{"formula": "rhombohedral BiPd8Ba3", "sg": "R3m", "xc": "DFT-r2SCAN", "Ba 5d partial density of states at the Fermi level per eV per Ba atom": 0.26, "Pd 4d partial density of states at the Fermi level per eV per Pd atom": 0.53, "Bi 6s partial density of states at the Fermi level per eV per Bi atom": 0.022, "Bi 6p partial density of states at the Fermi level per eV per Bi atom": 1.34}
{"formula": "monoclinic NaRbCsBP2", "sg": "C2/m", "xc": "r2SCAN+rVV10", "electron effective mass at 2° from the normal to the bc plane [m0]": 0.40, "electron mass 2° off the c-axis [m0]": 0.85, "electron mass parallel to the b-axis [m0]": 1.0}
{"formula": "C25H35NO4", "sg": "P1", "xc": "r2SCAN+rVV10", "stiffness coefficient c44 [GPa]": 4.0, "stiffness coefficient c55 [GPa]": 6.6, "stiffness coefficient c66 [GPa]": 5.8, "stiffness coefficient c14 [GPa]": 0.2, "stiffness coefficient c15 [GPa]": -2.0, "stiffness coefficient c16 [GPa]": -0.1}
{"formula": "orthorhombic CrScB4", "sg": "Pbam", "xc": "r2SCAN with spin–orbit coupling", "magnetic anisotropy constant K [MJ/m³]": 0.019, "magnetocrystalline anisotropy energy [meV per magnetic atom]": 0.0062}
{"formula": "trigonal Ta2MgEu3O9", "sg": "P-3m1", "xc": "DFT-r2SCAN", "cell volume per atom [Å³/atom]": 12.8}
{"formula": "tetragonal Ga4Pt3PdCa2", "sg": "P-4m2", "xc": "DFT-r2SCAN", "magnitude of the Pd quadrupole coupling constant [MHz]": 101, "highest-frequency Pd NQR line [MHz]": 30.2}
{"formula": "Sr6IrCu", "sg": "C2/m", "xc": "r2SCAN+rVV10", "average partial charge on strontium by Bader partitioning [e]": 0.83, "average partial charge on iridium by Bader partitioning [e]": -3.00, "average partial charge on copper by Bader partitioning [e]": -2.01}
{"formula": "orthorhombic K3FrSe2", "sg": "Pmc2_1", "xc": "r2SCAN+rVV10", "average partial charge on francium by Bader partitioning [e]": 0.71, "average partial charge on potassium by Bader partitioning [e]": 0.77, "average partial charge on selenium by Bader partitioning [e]": -1.52}
{"formula": "rhombohedral Mg2TeS", "sg": "R3m", "xc": "r2SCAN+rVV10", "Te 5s electron count per atom (filled states)": 1.8, "Te 5s-band center vs. VBM (occupied states) [eV]": -10.25, "Te 5p electron count per atom (filled states)": 5.4, "Te 5p-band center vs. VBM (occupied states) [eV]": -1.72, "S 3p electron count per atom (filled states)": 5.4, "S 3p-band center vs. VBM (occupied states) [eV]": -2.88}
{"formula": "tetragonal InNi4La2As3", "sg": "P-4m2", "xc": "DFT-HSE06", "calculated band gap including spin-orbit coupling [eV]": 0.00}
{"formula": "monoclinic Zn2PtMg8", "sg": "C2/m", "xc": "DFT-r2SCAN", "remark": "metallic, and in good metals electrons carry most of the heat", "Pugh's ductility index (B/G)": 1.70, "longitudinal acoustic velocity [km/s]": 4.75, "S-wave velocity V_S [km/s]": 2.73, "v_m [km/s]": 3.03, "Debye temperature θ_D [K]": 336, "minimum lattice thermal conductivity [W m⁻¹ K⁻¹]": 0.79}
{"formula": "tetragonal TlZr", "sg": "P4/mmm", "xc": "DFT-r2SCAN", "enthalpy of formation [eV atom⁻¹]": -0.16}
{"formula": "tetragonal AuV2TiN", "sg": "P4/mmm", "xc": "DFT-r2SCAN", "Ti 3d electron count per atom (filled states)": 2.8, "band center ε_3d − E_F of occupied Ti states [eV]": -2.47, "V 3d electron count per atom (filled states)": 3.8, "band center ε_3d − E_F of occupied V states [eV]": -2.03, "Au 5d electron count per atom (filled states)": 9.5, "band center ε_5d − E_F of occupied Au states [eV]": -5.37}
{"formula": "tetragonal W4Ta", "sg": "I4/m", "xc": "DFT-r2SCAN", "Ta 5d electron count per atom (filled states)": 4.0, "band center ε_5d − E_F of occupied Ta states [eV]": -2.60, "W 5d electron count per atom (filled states)": 4.9, "band center ε_5d − E_F of occupied W states [eV]": -2.80}
{"formula": "monoclinic MnAcGeO5", "sg": "C2/c", "xc": "r2SCAN+U", "shortest Ge–O bond length [Å]": 1.76, "shortest Mn–O bond length [Å]": 1.85, "shortest Ac–O bond length [Å]": 2.51}
{"formula": "cubic PtFeBa2O6", "sg": "Fm-3m", "xc": "DFT-HSE06", "magnitude of the largest Fe magnetic moment within atomic spheres [μB]": 3.99, "magnitude of the largest Pt magnetic moment within atomic spheres [μB]": 0.42, "magnitude of the largest O magnetic moment within atomic spheres [μB]": 0.20}